Simulation summary

| formula | system | method | remark | electron-impact ionization rate coefficient (Maxwellian electrons, kT = 2 eV) [m³/s] | electron-impact ionization rate coefficient (Maxwellian electrons, kT = 3 eV) [m³/s] | electron-impact ionization rate coefficient (Maxwellian electrons, kT = 5 eV) [m³/s] | electron-impact ionization rate coefficient (Maxwellian electrons, kT = 10 eV) [m³/s] |
|---|---|---|---|---|---|---|---|
| gaseous AsO2H | name: hydridodioxoarsenic | binary-encounter-Bethe (BEB) theory on Hartree-Fock orbitals with an ωB97M-V threshold | not checked against measurements | 4.9e-17 | 5.8e-16 | 5.1e-15 | 3.3e-14 |